DFT results

GGA-PBEsol gives the (100) facet of LaIr2GeP (P4/nmm) (8.3 Å thick) a surface energy of 1.3 J/m².
GGA-PBEsol gives the (110) facet of UNi2Sn (Fm-3m) (9.0 Å thick) a mean distance to the nearest neighbour of 2.604 Å, a distance between the film's outermost nuclei of 7.107 Å and a shortest distance between two atoms of 2.554 Å.
r²SCAN gives the (010) surface of GeS2 (Fdd2) (20.7 Å film) an electron affinity of 4.5 eV.
HSE06+D3 gives a nanosheet of Sb3AsSe6 (P21/m) (1L nanosheet) a mean distance to the nearest neighbour of 2.538 Å, a height between the outermost atoms of 10.67 Å, a lattice constant a of 3.809 Å and a lattice constant b of 11.90 Å.